Computed values

N at the (10-13)[1-210] symmetric tilt grain boundary in hcp Ru, solute in interstitial positions, 4.5 per nm² of boundary area / r²SCAN + Landauer transport (remark: this method missed its lab check on pure metals' clean boundaries; may not be converged) / specific resistance added to the clean boundary's: 0.133 fΩ m² / specific resistance: 0.452 fΩ m² / mean electron reflection probability: 44.3 % / Landauer conductance per area: 0.9809 ×10¹⁵ S/m²
Mn at the Σ5 (310)[001] symmetric tilt grain boundary in fcc Rh, substituting for Rh, 4.38 solute atoms per nm² / LDA + Landauer transport (remark: the same calculation in r2SCAN missed its lab check on pure metals' clean boundaries; the solute changed the boundary's structure; what a magnetic solute adds depends strongly on the functional; may not be converged) / specific resistance added to the clean boundary's: 0.018 fΩ m² / specific resistance: 0.560 fΩ m² / mean electron reflection probability: 56.9 % / Landauer conductance per area: 1.016 ×10¹⁵ S/m²